Calculated properties

* LuAP in #74: PBEsol electron effective mass 0.61 m₀
* ScB3N4 in Cm: PBE electron effective mass 1.14 m₀
* sodium silicide in #15, ε_biax = +0.8% in the (001) plane: PBEsol electron effective mass 0.30 m₀
* ZrSSe, two-dimensional crystal, in-plane εxx = εyy = +1%: PBEsol electron effective mass 0.43 m₀
* ZrHfSiO6 in #3, [010] axis strained uniaxially by +1.5%: PBEsol electron effective mass 0.61 m₀
* Ba2PbSn3O9 in P4/mmm, +3% uniaxial strain along [100]: r2SCAN electron effective mass 0.23 m₀
* SnGe3S4 in #6: rev-vdW-DF2 (remark: doubtful) electron effective mass 0.25 m₀
* HfSi5C6 in #6: GFN1-xTB (tight binding) electron effective mass 0.66 m₀